ωB97M-V//r²SCAN+rVV10 gives the reaction AlCl3(py)* + 3 H* (on O) → Al vacancy holding 3 H + AlCl3(py)(g) (py = pyridine) at a top Al atom (originally bonded to 3 O) on clean α-Al<sub>2</sub>O<sub>3</sub>(0001) (surface area of 1.37 nm² per cell) (remark: not checked against measurements; a state may be metastable) a desorption energy of the etch product of 2.72 eV. DFT (r2SCAN) gives a defect pair of a Ta-on-Hf substitution and a La-on-Hf substitution in hafnium zirconate (Pc) (ordered phase of the alloy, minimum-energy defect configuration at each q) (remark: the spin is unsure; not checked against measurements) a relaxation volume (charge -2, Fermi level at the valence band top) of 14.2 Å³, a relaxation volume (charge -2, Fermi level at the conduction band bottom) of 10.0 Å³, a slope of the formation energy with tensile biaxial strain in the (001) plane (charge -2, Fermi level at the valence band top) of -163 meV/% and a slope of the formation energy with tensile strain under uniaxial stress along [100] (charge -2, Fermi level at the valence band top) of -25 meV/%. DFT (r2SCAN) predicts that In at the coincidence interface of Rh(111) with β-Si3N4(0001) (most stable site, one solute atom per 1.56 nm², matched at 25:3 surface cells, rotated by 30°, Si3N4 strained by 2% and 2%) (remark: an idealized interface, with no sites tried inside the Si3N4) has a shortest In-Rh distance from the solute of 2.67 Å, a shortest In-N distance from the solute of 2.95 Å, a shortest In-Si distance from the solute of 3.03 Å, a Bader charge of the In solute of 0.85 e, a Hirshfeld magnetic moment of the In solute of 0.00 μB and a Voronoi volume of the In solute of 16.1 Å³. PBE0-D3(BJ)//ωB97X-D3(BJ) gives the gas-phase protolysis MoO2(acac)2 + H2O2 → MoO2(acac)(OOH) + Hacac (Hacac: acetylacetone (enol), acac: acetylacetonate) (remark: the same calculation in ωB97M-V missed its lab check on transition metals' reaction enthalpies) a reaction enthalpy at 298 K of 21.7 kJ/mol. DFT (r2SCAN) gives an O atom (bonded to 3 In and 1 Ga; to 2 In and 1 Ga without the defect; 3.16 Å from the defect) at an O vacancy holding one H (charge -1; as H on metal; the missing O was bonded to 1 In and 2 Ga; nearest metals Ga at 1.7 Å, In at 1.9 Å, Ga at 2.1 Å, Ga at 3.1 Å and Ga at 3.6 Å) in a-InGaO (In:Ga = 1:5) (remark: not checked against measurements; a learned potential made the glass; metals trap two of the electrons, and in HSE06 such forms are almost never as stable as charge +1; without the cell's charged background, about 0.2 eV higher per unit of positive charge; with the core hole its sign may differ) an initial-state O 1s binding-energy shift (relative to its element's mean in the defect-free film) of -0.32 eV and an initial-state O 1s binding-energy shift (relative to the same atom without the defect) of -0.06 eV. one-shot HSE06 on r²SCAN+rVV10 orbitals and geometries predicts that a substrate-free cubic CeO<sub>2</sub> film (Fm-3m fluorite phase, (100) orientation, 6 cation layers) (each face with 1 extra O in peroxide form per 29 Å² surface cell) (remark: not checked against measurements; one-shot gaps come out too wide in this compound; the k-mesh can miss a band edge) has an electron affinity (mean of both faces) of 3.93 eV and a theoretical band gap (counting any surface states) of 3.6 eV. LAK on r²SCAN geometries predicts that InAlP<sub>2</sub> (P-4m2) doped with carbon to 3.4×10²⁰ cm⁻³ (3.12% of the indium sites) (chemically ordered alloy, neutral supercell dopants, host r2SCAN lattice constants, m site symmetry, SOC neglected) (remark: not checked against measurements; another form is close in energy, and other methods may prefer it) has an energy of the conduction valley at 0.21 of the way from Γ to Z relative to the band edge (undoped host) of 0.137 eV, a change on doping in the energy of the conduction valley at 0.21 of the way from Γ to Z relative to the band edge of -0.041 eV, an energy of the conduction valley at R relative to the band edge (undoped host) of 0.323 eV and a change on doping in the energy of the conduction valley at R relative to the band edge of 0.024 eV. LAK on r²SCAN geometries predicts that an O atom (bonded to 3 In; 3.54 Å from the defect) at interstitial H (charge -1; as H on metal; nearest metals Ga at 1.7 Å, In at 1.9 Å, Zn at 2.8 Å, Zn at 2.9 Å and Zn at 3.2 Å) in a-InGaZnO (In:Ga:Zn = 1:1:2) (remark: such values missed their lab check; a learned potential made the glass; usually not the lowest form at this charge) has a quadrupole coupling C_Q of ¹⁷O of 5.42 MHz.